Simulation summary

β-Si<sub>3</sub>N<sub>4</sub>(10-10) with 4.5 NH<sub>2</sub>/nm² and 4.5 NH/nm², gain peak (mostly the scissor of NH2 bonded to Si) in the infrared difference spectrum (after less before, reacting groups only, field normal to the surface, 20 cm-1 line width) of the step N-H* + SiMe3(NMe2) → N-SiMe3* + HNMe2, 1.3 nm² supercell | r2SCAN+rVV10 (remark: not checked against measurements; the product may have lower forms) | infrared intensity gained (per cell, as that of one line of the same height) 1.7 km/mol
Ga<sub>2</sub>O<sub>3</sub>(010) (β phase, clean surface), gain peak (mostly the antisymmetric C-H stretch of CH3 bonded to N) in the infrared difference spectrum (after less before, reacting groups only, field normal to the surface, 20 cm-1 line width) of the step SiMe3(NMe2) → SiMe3* + NMe2*, 1.4 nm² supercell | r2SCAN+rVV10 (remark: not checked against measurements; the product may have lower forms) | infrared intensity gained (per cell, as that of one line of the same height) 4.1 km/mol
Si(100)-(2×1), with one H on each dimer atom, gain peak (mostly the C-C stretch of CH bonded to two C and Hf) in the infrared difference spectrum (after less before, reacting groups only, field normal to the surface, 20 cm-1 line width) of the step Si-H* + Hf(MeCp)2Me(OMe) → Si-Hf(MeCp)2(OMe)* + CH4, 1.2 nm² cell | r2SCAN+rVV10 (remark: not checked against measurements; the product may have lower forms) | infrared intensity gained (per cell, as that of one line of the same height) 5.6 km/mol
Si0.5Ge0.5(100), with OH on each dimer's Si and H on its Ge, on alternate sides of the row, gain peak (mostly the Ge-H stretch of GeH bonded to Ge and two Si) in the infrared difference spectrum (after less before, reacting groups only, field normal to the surface, 20 cm-1 line width) of the step O-H* + SiMe3(NMe2) → O-SiMe3* + HNMe2, 1.2 nm² cell | r2SCAN+rVV10 (remark: not checked against measurements; one random arrangement of the alloy; the product may have lower forms) | infrared intensity gained (per cell, as that of one line of the same height) 39 km/mol
pristine Ge(001)(2×1), gain peak (mostly the scissor of BH2 bonded to two Ge) in the infrared difference spectrum (after less before, reacting groups only, field normal to the surface, 20 cm-1 line width) of the step BH3(g) → BH2* + H* (at the two atoms of one dimer (bare Ge and bare Ge)), 2.6 nm² supercell | r2SCAN+rVV10 (remark: not checked against measurements; other bonds also changed, which the equation doesn't show; the product may have lower forms) | infrared intensity gained (per cell, as that of one line of the same height) 8.8 km/mol
Ru(0001) covered by a quarter monolayer of hcp-hollow O in a (2×2) structure, gain peak (mostly the C-H stretch of CH3 bonded to N; the 2nd highest in wavenumber of 3 such) in the infrared difference spectrum (after less before, reacting groups only, field normal to the surface, 20 cm-1 line width) of the step Hf(NMe2)4 → Hf(NMe2)3* + NMe2*, 1.0 nm² supercell | r2SCAN+rVV10 (remark: not checked against measurements; the product may have lower forms) | infrared intensity gained (per cell, as that of one line of the same height) 5.4 km/mol
amorphous InGaZnO<sub>4</sub> surface model (OH coverage = 6.9 nm⁻²), gain peak (mostly the O-H stretch of hydrogen-bonded OH bonded to Ga and In; the higher in wavenumber of 2 such) in the infrared difference spectrum (after less before, reacting groups only, field normal to the surface, 20 cm-1 line width) of the step O-H* + MoO2Cl2 → O-MoO2Cl* + HCl, 1.2 nm² supercell | r2SCAN+rVV10 (remark: not checked against measurements; one small patch, and a learned potential made the glass; the product may have lower forms) | infrared intensity gained (per cell, as that of one line of the same height) 82 km/mol
bare W(110), gain peak (mostly the C-O stretch of O bonded to C and two W) in the infrared difference spectrum (after less before, reacting groups only, field normal to the surface, 20 cm-1 line width) of the step Mo(CO)6 → Mo(CO)5* + CO*, 1.1 nm² cell | r2SCAN+rVV10 (remark: not checked against measurements; the product may have lower forms) | infrared intensity gained (per cell, as that of one line of the same height) 7.8 km/mol